Within DFT-PBEsol, ScTi2Si2 in P4/mbm is found to have a volume of 15.8 Å³ per atom.
Ga3AlP2As2 in R3m was studied in SG4, where its volume equals 21.3 Å³ per atom.
Mg3Hf4Zr2N3 in P-1 was studied in hybrid DFT (HSE06), where its volume equals 17.5 Å³ per atom.
Hg2GeSiBi4 in I-4 was studied in DFT (r2SCAN), where its volume equals 34.5 Å³ per atom.